compound	theory	result
In-doped a-Ti0.50(Si,Ge)0.50 contact on Si0.5Ge0.5 (sample 15, dopant on Si site 1 in the film, next to 3 Ge + 2 Si)	PET-MAD (a learned potential, unrelaxed)	segregation energy relative to the bulk 0.335 eV
As substituting for Si in plane 5 (site 1, 4 Si neighbors) at the a-Ti0.50Si0.50/Si interface, sample 3	HSE06+SOC	segregation energy relative to the bulk -0.093 eV; shift in the Schottky barrier for electrons -0.558 eV